ruthenium (0001) (clean starting surface, added chlorine coverage 7.9 nm⁻²), recoil ejection of Cl from the surface, PKA: outermost Cl with 3 Cl–Ru bonds to the surface, direction: outward normal, cell: 0.76 nm², temperature: 0 K | DFT-r2SCAN | mean length of its Cl-Ru bonds to the surface (before the kick) 2.69 Å | pre-recoil Bader charge Q_B of the Cl that receives the kick -0.44 e | avg. Bader charge (bonded Ru neighbors, pre-kick) 0.19 e